Simulation summary

La3YIr8 (R3m) by r²SCAN → bare plasma frequency ωpl 2.38 eV, RMS Fermi velocity 3.52 ×10⁵ m/s, resistivity–mean free path product (ρλ) 31.7 ×10⁻¹⁶ Ω m², plasma frequency along the direction where it is lowest 2.35 eV, plasma frequency along the direction where it is highest 2.40 eV, ρλ along the most favorable axis 31.4 ×10⁻¹⁶ Ω m²
SrCaPdGa (Amm2) by r²SCAN → bare plasma frequency ωpl 4.12 eV, RMS Fermi velocity 5.62 ×10⁵ m/s, resistivity–mean free path product (ρλ) 17.6 ×10⁻¹⁶ Ω m², plasma frequency along the direction where it is lowest 2.46 eV, plasma frequency along the direction where it is highest 5.31 eV, ρλ along the most favorable axis 11.2 ×10⁻¹⁶ Ω m²